Calculated properties

We ran HSE06 on the (11-20) facet of CsLaSTe (R3m) (4.5 Å thick) and found that its calculated electronic band gap is 3.3 eV.
We ran HISS on the (100) facet of AgO2Rb (C2/c) (6.5 Å thick) and found that its calculated electronic band gap is 3.6 eV.